near-interface H interstitial in the o-Hf₀.₅Zr₀.₅O₂(100)/a-SiO₂ stack (within amorphous SiO₂, 1.8 Å off interface 1, attached to 1 O in charge state q = +1, to 1 Si in charge state q = -1) was studied in HSE06 (remark: one site in one model; a metastable level; the H stays a proton, with its electrons on the stack's own atoms; its depth differs with its charge; this method missed its lab check; includes rebonding), where its ε_vert(0 → -1) − E_VBM(orthorhombic Hf₀.₅Zr₀.₅O₂) equals 5.78 eV, its E_relax after vertical transition (0 → -1) equals 3.10 eV and its ΔQ = (Σ mi ΔR_i²)^½ between charge states 0 and -1 equals 9.6 amu^½ Å.